Computed values

compound & space group & method & cell parameter a [Å] & unit cell dimension b [Å] & c [Å] & D_calc [g/cm^3] & mean nearest-neighbour distance [Å] & cell angle beta (conventional cell) [deg] \\
\hline
AlGa2In3N6 & Cm, no. 8 & GGA-PBEsol & 12.33 & 3.332 & 7.966 & 6.258 & 1.979 & 105.2 \\